monoclinic ScNaAs2O7 in C2 ((001) biaxial strain, ε = -1%) was studied in BLYP, where its strain energy per atom equals 1.054 meV per atom and its ⟨σ_∥⟩ (tension positive) equals -1.209 GPa.